Computed values

At the DFT (r2SCAN) level, Co2BaSi2 (#139) shows a bulk modulus K of 78 GPa.